Simulation summary

r2SCAN+rVV10 predicts that a 2-atom Ru cluster on bare Si(100), with buckled dimers (p(2×2)) (lowest form found, including any reaction with the surface) (remark: an atom lies within the surface; the lowest form lies wholly beneath the top layer; it reacts with the surface, and a lower structure may well be missing) has an E<sub>adh</sub> (vs. isolated cluster at its as-adsorbed geometry, positive if bound) of 12.00 eV.

TASK on r2SCAN geometries predicts that GaP:Mg (F-43m, N_Mg = 3.9×10²⁰ cm⁻³, 1.56% of Ga sites) (periodically doped with neutral impurities, r2SCAN cell parameters from before doping, excluding SOC) (remark: not checked against measurements) has a height of the L valley above the bottom of the conduction band in the pure host of 0.232 eV, a change with doping in the height of the L valley above the conduction band edge of -0.002 eV, an energy of the Γ valley above the CBM (undoped) of 0.797 eV and a doping shift ΔE<sub>Γ</sub> − ΔE<sub>c</sub> of the CB valley at Γ relative to the band edge of -0.025 eV.

r2SCAN with a full core hole gives an O atom (neighbours Ga at 1.87 Å (which has 4 O), Zn at 2.01 Å (4 O), Zn at 2.08 Å (4 O), In at 2.30 Å (6 O)) in melt-quenched amorphous InGaZnO<sub>4</sub> (quench rate 270 K/ps) (pristine, quenched model 5, 1 eV broadening, energies calibrated against the measured ZnO peak) (remark: not checked against measurements; a learned potential made the glass) a height of the only peak in the O K-edge absorption cross-section of 1.62 Mb.

r2SCAN meta-GGA gives the zinc interstitial (Zn<sub>i</sub>) in c-boron nitride (zero net charge) a Zn–N distance (4th nearest N atom) of 1.85 angstrom and a bond-stretching force constant k between Zn and its 4th closest N atom of 15.7 eV/Å².

r2SCAN meta-GGA gives a Zn atom (bonded to 4 O at 1.98 to 2.18 Å) in amorphous In-Ga-Zn oxide (In:Ga:Zn = 1:1:2) (defect-free, quenched sample 8) (remark: such values missed their lab check; a learned potential made the glass) a C_Q (e²qQ/h) of ⁶⁷Zn of 18.1 MHz and an asymmetry η<sub>Q</sub> of the quadrupole coupling tensor of 0.29.

r2SCAN ΔSCF on HSE06 geometries gives a Zr atom (bonded to 6 O at 2.13 to 2.74 Å; 1.7 Å from the defect's centre; 3.8 Å into the orthorhombic Hf0.5Zr0.5O2 from the interface) at an O vacancy (charge -2; 3.0 Å into the orthorhombic Hf0.5Zr0.5O2 from the interface) in a stack of interface model of orthorhombic Hf<sub>0.5</sub>Zr<sub>0.5</sub>O<sub>2</sub>(100) on a-SiO<sub>2</sub> (remark: atoms' shifts narrowly missed their lab check; one small model of the interface; the alloy is an ordered stand-in) a Zr 3d binding-energy shift relative to the defect-free orthorhombic Hf<sub>0.5</sub>Zr<sub>0.5</sub>O<sub>2</sub> mean line of -2.21 eV.

DFT (PBEsol) predicts that a vacancy on the Sb sublattice of zincblende aluminium antimonide (defect charge of +1) (remark: a lower structure may have been missed; this charge state may not be the stable one) has a d(vac–Al) for the 2 Al atoms closest to the vacancy of 2.11 angstrom and a vacancy–Al distance (3rd to 4th nearest Al atoms) of 3.13 angstrom.

transition-state theory on r2SCAN+rVV10 gives one He atom in BSG (Si<sub>30</sub>B<sub>8</sub>O<sub>72</sub>, B:Si = 4:15) (at one cell's bottleneck, in a ring of 8 Si, 3 B and 11 O atoms, centred 1.99 Å from the nearest atom of the undisturbed glass, closest contact He to O 2.34 Å) (remark: not checked against measurements; the glass is a bond-switching model; uncertain by an order of magnitude or more; a real film may be far more permeable) a log₁₀[P/(mol m⁻¹ s⁻¹ Pa⁻¹)] (that cell, dilute gas, 25 °C) of -16.7, a log₁₀[P/(mol m⁻¹ s⁻¹ Pa⁻¹)] (that cell, dilute gas, 200 °C) of -15.3, a log₁₀[P/(mol m⁻¹ s⁻¹ Pa⁻¹)] (that cell, dilute gas, 400 °C) of -14.6 and a log₁₀[P/(mol m⁻¹ s⁻¹ Pa⁻¹)] (that cell, dilute gas, 900 °C) of -13.8.